β-manganese(II) tetraborate / r²SCAN+U / Mn root mean square displacement (1D RMSD) at 0 K: 0.041 Å / B root mean square displacement (1D RMSD) at 0 K: 0.049 Å / O root mean square displacement (1D RMSD) at 0 K: 0.048 Å
trigonal Bi2In2Se5 (space group P-3m1, #164), n-type conduction / HSE06+SOC / Seebeck coefficient at 300 K and a carrier concentration of 1e+18 cm⁻³: 10 μV K⁻¹ / Seebeck coefficient at 300 K and a carrier concentration of 1e+19 cm⁻³: 10 μV K⁻¹ / Seebeck coefficient at 300 K and a carrier concentration of 1e+20 cm⁻³: 8 μV K⁻¹ / Seebeck coefficient at 300 K and a carrier concentration of 1e+21 cm⁻³: -23 μV K⁻¹
monoclinic BaCa4Se5 (space group C2/m, #12), 600 K / r²SCAN+rVV10 / κ_ph: 2.1 W/m-K / isotopically pure lattice thermal conductivity: 2.2 W/m-K / lattice thermal conductivity at a crystallite size of 100 nm: 1.6 W/m-K / thermal diffusivity of the lattice: 1.4 mm²/s / isochoric heat capacity per unit volume: 1.47 MJ/(m³ K) / heat-capacity-weighted anharmonic linewidth (% of frequency): 3.1
monoclinic Hg2ZnSe3 (space group Cc, #9) / r²SCAN+rVV10 / vibrational free energy F_vib at T = 50 K: 19 meV per atom / vibrational free energy F_vib at T = 100 K: 11 meV per atom / vibrational free energy F_vib at T = 200 K: -21 meV per atom / vibrational free energy F_vib at T = 298 K: -63 meV per atom / vibrational free energy F_vib at T = 600 K: -238 meV per atom / vibrational free energy F_vib at T = 1000 K: -529 meV per atom
cryolite-type Na3ScCl6 / DFT (r2SCAN) (remark: without LO-TO splitting) / highest Γ-point phonon frequency: 319 cm-1
tetragonal MgGa2SiN4 (space group I-42m, #121) / DFT (r2SCAN) / explicit (electron-phonon) part of the temperature derivative of the energy gap at 300 K: -0.41 meV/K / electron-phonon zero-point renormalization of the band gap (fixed lattice): -289 meV / electron-phonon renormalization of the band gap at 300 K (fixed lattice): -350 meV
orthorhombic AgHg2BS4 (space group Pmn21, #31) / DFT (r2SCAN) / ε_∞: 8.05 / phonon contribution to the static permittivity: 10.2 / optical refractive index: 2.84 / optical anisotropy Δn: 0.146 / below-gap reflectance: 0.229 / high-frequency polarizability α_∞: 27.9 Å³ per formula unit
germanium-III / DFT (r2SCAN) / effective longitudinal optical phonon frequency: 18 meV